Calculated properties

compound & symmetry & system & functional & remark & result \\
\hline
AgMo$_{5}$NbPt & Pmm2, no. 25 & - & SOGGA11 & - & DOS within ~0.4 eV of E$_{F}$ 1.014 states/eV per atom \\
In2Ga4PAs5 & P3m1 & neutral As-on-Ga antisite (site 3 of 4), 36-atom cell & DD-r2SCANH & doubtful & calculated max. energy gap near E$_{F}$ 0.458 eV \\
N$_{8}$TaY$_{3}$Zr$_{3}$ & R-3m, no. 166 & - & HISS & - & DOS within ~0.4 eV of E$_{F}$ 0.156 states/eV per atom \\
Lu$_{2}$MgO$_{6}$Ti & R-3, no. 148 & (11-20) surface, 8.1 Å thick film & r2SCAN+rVV10 & - & E$_{surf}$ 1.4 J/m^2 \\
C$_{4}$TaTi$_{3}$ & Cmmm, no. 65 & Hf$_{Ti}$ (site 1 of 2), 1 out of 12 & SevenNet-0 (machine-learned potential) & - & substitutional energy 0.2 eV \\
I$_{2}$PdSe$_{6}$ & P-1, no. 2 & 2D sheet, 3-layer & HSE06+D3 & - & ionisation energy 6.2 eV \\
ordered Mg$_{0.375}$Cd$_{0.375}$Zn$_{0.25}$Se & P-4, no. 81 & Sb$_{Cd}$ (site 2 of 2), 1 out of 6 & MS1 & doubtful: it includes the strain energy of another functional's geometry & substitutional energy 2.9 eV \\
AuCdCsSe$_{2}$ & C2/m, no. 12 & neutral V$_{Au}$, 30-atom supercell, referenced to the pure elements & GGA-PBEsol & - & ΔE$_{f}$ 1.2 eV \\
ordered TaMoSe$_{2.5}$Te$_{1.5}$ & P3m1, no. 156 & neutral Ta$_{i}$, 36-atom supercell, referenced to the pure elements & rVV10 & doubtful: the cells may differ in a second way, such as a distortion that only some of them made, so their differences needn't come from the stated change & ΔE$_{f}$ 1.5 eV \\
ordered Ga$_{0.2}$Al$_{0.8}$P$_{0.2}$As$_{0.8}$ & Imm2, no. 44 & (100) surface, 8.0 Å thick film & HSEsol & - & EA 4.0 eV \\
Pd3Sn & I4/mmm & - & GGA-PBEsol & - & DOS within ~0.4 eV of E$_{F}$ 0.394 states/eV per atom \\
InSn$_{2}$Y$_{2}$ & P4/mbm, no. 127 & (100) surface, 7.7 Å thick film & GGA-PBEsol & - & calculated electronic band gap 0.0 eV \\
BaCa$_{4}$Sr$_{8}$ & - & (100)-oriented film, thickness ≈ 7 Å, indices referred to the ordered cell & r2SCAN meta-GGA & - & vacuum work function 2.6 eV \\
HfNi6Zn & P-6m2 & - & WC & - & DOS within ~0.4 eV of E$_{F}$ 1.110 states/eV per atom; largest on-site spin moment 0.000 μB \\
MoNi$_{14}$V & Imm2, no. 44 & - & SevenNet-l3i5 (machine-learned potential) & - & ΔE$_{f}$ -0.1 eV/atom \\
FeRhTa$_{4}$ & P4/mcc, no. 124 & - & HSE06 hybrid DFT & - & calculated electronic band gap 0.0 eV \\